Computed values

Compound, Space group, Method, Mean atomic volume [Å³/atom]
Ca2ZnAl6, "C2/m, #12", r²SCAN, 20.0
C16H12N2O2, P21/c, r2SCAN+rVV10, 8.9
Sc2Rh3In, "P4/mmm, #123", r²SCAN, 16.5
Ca3Cd4ZnO8, "C2/m, #12", r²SCAN, 12.9
Tm5Ru2O12, "C2/m, #12", r²SCAN, 12.5
FrRb2SiF7, "P4/mbm, #127", r²SCAN, 17.6
NiRh2Ir3, "C2/c, #15", r²SCAN, 13.6
NaScGe2Cl8, "P-1, #2", r2SCAN+rVV10, 25.7
Hf4Co2Zn5, "P2/m, #10", r²SCAN, 16.6
Cs3TbAc2Se6, C2/m, r2SCAN+rVV10, 36.1
Y4InTe2, Cmcm, r2SCAN+rVV10, 30.4
HfWAl6, P4/mmm, r²SCAN, 15.8
ZrPO4, Cm, r²SCAN, 13.8
Sc4Ru3Al, P4/mmm, r²SCAN, 17.0
Hf2PdAl8, "P4/mmm, #123", r²SCAN, 16.9
Ce2YSc3P6, "C2/m, #12", r²SCAN, 21.6
Sc3CoSi2, "Pnma, #62", r²SCAN, 17.8
V6FeNi, Pm-3, r²SCAN, 12.4
ZnGa11, "P6/mmm, #191", r²SCAN, 17.9
AgTe2Se4, "P-1, #2", r2SCAN+rVV10, 26.8
KCu2UBr8, "P-1, #2", r2SCAN+U, 34.1
Hf12TiAl3, "P4/mmm, #123", r²SCAN, 20.5
CsRbGeO2Se, "C2/m, #12", r2SCAN+rVV10, 26.3
Sr2NiCu3Ge4, P-4m2, r²SCAN, 18.2
MgMn4GaC2, "P-6m2, #187", r²SCAN, 12.1
SrCu2GeSe4, Ama2, r²SCAN, 23.9
Tl3CeBr7, Cm, r2SCAN+rVV10, 34.7
Cs2RbPaSe4, "P2/m, #10", r2SCAN+rVV10, 36.9
Sr3Zn3Ga8, "C2/m, #12", r²SCAN, 20.6
AgMn7O12, "Im-3, #204", r2SCAN+U, 9.9
Y8MgC4, "C2/m, #12", r²SCAN, 22.7
Na4FeIn3O8, "R-3m, #166", r2SCAN+U, 11.9